Calculated properties

Experimentally, BaTiO3 (P4mm) has a smallest direct gap of 3.05 eV (298 K, optical absorption).
Task: estimate the rSCAN result for BaTiO3 (barium titanium oxide) (Amm2).
Answer: calculated smallest direct gap 3.398 eV